DFT results

amorphous MoO3 with 4.1 OH/nm² (model of the native oxide on Mo), tricarbonyl(trimethylenemethane)ruthenium adsorbed on a full inhibitor layer of pyridine (bound by pyridine → C5H4N* + H*; 2.0 per nm²), less one molecule per cell,, 1.46 nm² of surface per supercell
functional: transition-state theory on rev-vdW-DF2//r2SCAN+rVV10
remark: not checked against measurements; one patch of a glass that a learned potential made; with estimated vibrations
Arrhenius activation energy of molecular desorption (250 °C): 0.55 eV
log10 of the rate constant of molecular desorption in s⁻¹ (150 °C): 11.0
log10 of the rate constant of molecular desorption in s⁻¹ (250 °C): 12.3

m-HfO2(-111) with surface chlorine in both bridging (6.9 nm⁻²) and terminal (2.3 nm⁻²) positions, MoF6 adsorbed, 1.31 nm² of surface per supercell
functional: transition-state theory on r2SCAN+rVV10
remark: not checked against measurements; includes the strain of a crowded layer
log10 of the rate constant of molecular desorption in s⁻¹ (150 °C): 12.6